[B2GP-PLYP-D3(BJ)//ωB97X-D3(BJ)] gas-phase dissociative ionization e⁻ + IrCp(CO)(CNMe) → IrCp(CO)⁺ + CNMe + 2 e⁻, CNMe: methyl isocyanide (remark: not checked against measurements): thermochemical threshold energy at 0 K = 10.19 eV
[ωB97M-V//ωB97X-D3(BJ)] gas-phase ion-pair formation e⁻ + InMe3(C2H4) → InMe2(C2H4)⁺ + CH3⁻ + e⁻ (remark: not checked against measurements): thermochemical threshold energy at 0 K = 8.12 eV